Simulation summary

We ran r²SCAN+rVV10 on brookite TiO2 with 5 Ti replaced by Hf in a cell of 8 formula units (one quasi-random cell, stress-free, space group P1) (remark: not checked against measurements; the brookite cell's phonons weren't tested) and found that its smallest lattice constant is 5.350 angstrom, its intermediate unit-cell dimension is 5.626 angstrom, its largest lattice constant is 9.613 angstrom, its volume per formula unit is 36.17 Å^3 and its maximum ionic displacement relative to the ideal sites is 0.18 angstrom.

We ran r²SCAN+rVV10 on α-PbO2-type TiO2 with 1 Ba and 2 Ta both substituting for Ti per 16 formula units (lowest arrangement found, stress-free, space group C2) (remark: not checked against measurements; the α-PbO2-type cell is partly reconstructed; the α-PbO2-type cell's phonons weren't tested) and found that its smallest lattice constant is 4.611 angstrom, its intermediate unit-cell dimension is 5.008 angstrom, its largest lattice constant is 5.530 angstrom, its volume per formula unit is 31.90 Å^3 and its maximum ionic displacement relative to the ideal sites is 0.86 angstrom.